MnNiSn in F-43m, (110) slab, thickness t = 6.1 Å | DFT-HSE06 (remark: doubtful: it includes the strain energy of another functional's geometry) | surface energy: 1.18 J/m2
Ga3Al3SbP2As3 in Cm | rSCAN (remark: doubtful: it includes the strain energy of another functional's geometry) | formation energy: -0.51 eV/atom
InAl<sub>5</sub>Sb<sub>6</sub> in Pm, neutral In vacancy (V<sub>In</sub>), 48 atoms/cell | DFT-HSE06 | computed widest gap near the Fermi level: 1.021 eV | net spin moment of the cell: 1 μB | largest spin moment on one atom: 0.218 μB
Ti<sub>12</sub>CuNi<sub>3</sub> in I4/mmm | EAM (force field) | volume: 16.0 Å³/atom
ordered BeSe<sub>0.5</sub>Te<sub>0.5</sub> in I-42d, (110) slab, thickness t = 11.4 Å | PBEsol+D3 (remark: doubtful: it includes the strain energy of another functional's geometry) | surface energy: 0.74 J/m2
Cu2ZnSiSe2Te2 in Fmm2 | DFT-r2SCAN | computed widest gap near the Fermi level: 0.328 eV | computed gap between filled and empty levels: 0.328 eV
InGaSb2 in I-42d, (110) surface, 13.4 Å film | HSE03 | ionization potential: 4.75 eV
YFeSi in P4/nmm, (100) slab, thickness t = 8.0 Å | AM05 | work function: 3.20 eV
TiTaMo<sub>2</sub> in P4mm, (110) slab, thickness t = 6.7 Å | EAM (force field) | surface energy: 1.93 J/m2
ZrNb4VN6 in R3, neutral Nb-on-Zr antisite, 48-atom cell, from the pure elements | r2SCAN+SOC (remark: doubtful: it includes the strain energy of another functional's geometry) | formation energy: 1.01 eV
MgRhPdZn in F-43m, In substitutional on Mg (In<sub>Mg</sub>), 1 in every 8 substituted | BEEF-vdW (remark: doubtful) | substitution energy: 0.32 eV
MgZn<sub>6</sub>Ga<sub>2</sub> in Immm | r2SCAN+D3(BJ) | computed band gap: 0.00 eV
Ac<sub>2</sub>SiBr<sub>2</sub> in P-3m1, two-dimensional crystal, 3-layer | r2SCAN+D3(BJ) | electron affinity: 4.07 eV
Ti2WAl9 in Fmmm | r2SCAN+SOC (remark: doubtful: it includes the strain energy of another functional's geometry) | formation energy: -0.37 eV/atom
La<sub>2</sub>Y<sub>2</sub>Sc<sub>2</sub>O<sub>9</sub> in Cm, neutral Y on the La site (Y<sub>La</sub>) (site 1 of 2), 30-atom supercell, referenced to the pure elements | DFT-r2SCAN | formation energy: -0.43 eV
Mg4IrCu3 in P4/mmm, neutral Cu-on-Ir antisite, 32-atom cell, from the pure elements | vdW-DF-cx (remark: doubtful: it includes the strain energy of another functional's geometry) | formation energy: 0.55 eV